| formula | space group | theory | result |
|---|---|---|---|
| orthorhombic MnCuGaAl | Pmmm, #47 | r2SCAN meta-GGA | CIELAB lightness L* 77; CIELAB a* (+ red, − green) -3; CIELAB yellow-blue coordinate b* 5; CIE 1976 a,b chroma 6 |
| triclinic Tl2SrPu3O12 | P-1, #2 | r2SCAN+U | formation energy -2.27 eV per atom |
| rhombohedral Cs2NaMo3F12 | R-3m, #166 | r2SCAN+U | Mo local moment 1.69 μ_B |
| LiCuU2O2Se2 | P-4m2 | r2SCAN meta-GGA | magnitude of the spin contribution to the uranium magnetic moment in the presence of SOC 2.15 μ_B |